We ran rev-vdW-DF2 on an adlayer of CuCp on Al/Cu-terminated θ-CuAl2(101) (lateral cell area: 1.41 nm²) (remark: not checked against measurements; at best metastable in rev-vdW-DF2) and found that its mean formation energy per adsorbate (2.8 per nm², against Cu(s), CH4(g) and H2(g)) is 5.30 eV.
When an adlayer of CHC on Al/Cu-terminated η2-CuAl(001) (axes b < c < a) (1.23 nm² cell) is calculated with optB88-vdW//rev-vdW-DF2 (remark: not checked against measurements; the surface itself rearranges; at best metastable in rev-vdW-DF2; may be far too high, as forms that rebuild the surface were set aside), the mean formation energy per adsorbate (12.2 per nm², against CH4(g) and H2(g)) is 3.96 eV.